Calculations on Ba on Hf's site next to Sc on Hf's site in monoclinic HfO2 (P21/c) with HSE06 hybrid DFT yield a complex binding energy for Fermi energy at mid-gap (energy released on pairing) of -0.21 eV and a complex binding energy for Fermi energy at the conduction band edge (energy released on pairing) of -0.21 eV.
With PBE0, we obtain for a H–vacancy defect pair (H(i)–V(Zr)) in monoclinic O2Zr (P21/c) (remark: the host may rearrange around v_Zr–H_i(+1); the host may rearrange around v_Zr(0); v_Zr can rearrange into a lower defect) a complex binding energy for V(Zr)^{0} + H(i)^{+1} -> (V(Zr)–H(i))^{+1} (energy released on pairing) of 1.07 eV.